Simulation summary

With r2SCAN+rVV10, we obtain for a neutral selenium vacancy defect in magnesium mercury zinc selenide Mg2HgZn2Se5 in No. 119 (site 4f at 0 0.5 0.06, Se-rich) a formation energy of 1.96 eV.